{"compound": "amorphous InGaZnO₄", "system": "In atom (bonded to 6 O; 2.48 Å from the defect) at interstitial H (charge +1; as a hydroxyl; nearest metals Zn at 2.2 Å, Zn at 2.4 Å, In at 2.5 Å, Ga at 2.7 Å and Ga at 2.8 Å)", "method": "HSE06 on r²SCAN geometries", "remark": "such values missed their lab check, which had only other elements; a learned potential made the glass", "C_Q(¹¹⁵In) [MHz]": 91}